Simulation summary

r2SCAN+rVV10 run on cesium nickel telluride Cs₂Ni₃Te₄ [Ibam] finished: net spin moment = 0.05 μB/atom
r2SCAN meta-GGA run on strontium copper iridium oxide Sr₂Cu₂IrO₅ [Pnnm] finished: net spin moment = 0.00 μB/atom
r2SCAN+rVV10 run on V₃As₂Se₃ [P1] finished: net spin moment = 0.00 μB/atom
r2SCAN meta-GGA run on platinum silicide Pt₂Si₃ [Pnma] finished: net spin moment = 0.00 μB/atom
r2SCAN meta-GGA run on K₂Nb₃SbO₁₁ [R3̄c] finished: net spin moment = 0.00 μB/atom
r2SCAN meta-GGA run on Co₄GeSi [Pmn2₁] finished: net spin moment = 0.54 μB/atom
r2SCAN meta-GGA run on Ni₃Pd₅Cu₄ intermetallic [P4/mmm] (remark: the magnetic order is undecided) finished: net spin moment = 0.23 μB/atom
r2SCAN meta-GGA run on CaFe₂O₄ (calcium ferrite) [P1] finished: net spin moment = 0.00 μB/atom
r2SCAN meta-GGA run on Co₃Pt intermetallic [P4/mmm] finished: net spin moment = 1.54 μB/atom
r2SCAN meta-GGA run on strontium gold tin fluoride SrAuSnF₇ [Pma2] finished: net spin moment = 0.00 μB/atom
r2SCAN+rVV10 run on VP (vanadium phosphide) [P6₃/mmc] finished: net spin moment = 0.00 μB/atom
HSE06 hybrid DFT run on Cs2NiFeO4 [P-1] finished: net spin moment = 0.00 μB/atom
r2SCAN meta-GGA run on calcium zinc oxide Ca₃Zn₂O₅ [Pmn2₁] finished: net spin moment = 0.00 μB/atom
r2SCAN+rVV10 run on magnesium ruthenium antimonide MgRu₃Sb₃ [P2/m] finished: net spin moment = 0.00 μB/atom
r2SCAN+rVV10 run on AlGe₅Bi₂ [P6₃/mmc] finished: net spin moment = 0.00 μB/atom
r2SCAN meta-GGA run on half-Heusler VNiSb finished: net spin moment = 0.67 μB/atom
r2SCAN+rVV10 run on RhC₂O₅ [P2₁/c] finished: net spin moment = 0.00 μB/atom
r2SCAN meta-GGA run on Ti2CuBe3 [P63/mmc] finished: net spin moment = 0.44 μB/atom; vs experimental value: TiBe1.5Cu0.5 (alloy, Fd-3m): saturation moment per atom 0.08 μB (from spontaneous magnetization)
r2SCAN+rVV10 run on PtSi₂P₄ [Pca2₁] finished: net spin moment = 0.00 μB/atom
r2SCAN+rVV10 run on calcium antimonide Ca₅Sb₃ [P6₃/mcm] (remark: the magnetic order is undecided) finished: net spin moment = 0.12 μB/atom
r2SCAN meta-GGA run on strontium technetium oxide Sr₃Tc₄O₁₂ [Im3̄m] finished: net spin moment = 0.00 μB/atom
r2SCAN meta-GGA run on Hf₃N₄ (hafnium(IV) nitride) [Cmcm] finished: net spin moment = 0.00 μB/atom
r2SCAN meta-GGA run on OsTe2 [Pa-3] finished: net spin moment = 0.00 μB/atom
r2SCAN meta-GGA run on LiPbNdIrO6 [Pc] (remark: 4f moments left out) finished: net spin moment = 0.00 μB/atom
r2SCAN+U run on CoAlCrO4 [Imma] finished: net spin moment = 0.00 μB/atom
r2SCAN meta-GGA run on GeNbO [Cmcm] finished: net spin moment = 0.00 μB/atom
r2SCAN meta-GGA run on KGe₂N₃ [Cmc2₁] finished: net spin moment = 0.00 μB/atom
r2SCAN meta-GGA run on MgNiAl₅ intermetallic [Pmma] finished: net spin moment = 0.00 μB/atom
r2SCAN+rVV10 run on zirconium ruthenium phosphide ZrRuP₂ [P6₃/mmc] finished: net spin moment = 0.00 μB/atom
r2SCAN+rVV10 run on Rb₃TlAt₄ [R3̄m] finished: net spin moment = 0.00 μB/atom
r2SCAN+U+rVV10 run on Fe2O(SO4)2 [C2/m] finished: net spin moment = 0.00 μB/atom
r2SCAN meta-GGA run on Co3Al2B2 [Cmmm] finished: net spin moment = 0.32 μB/atom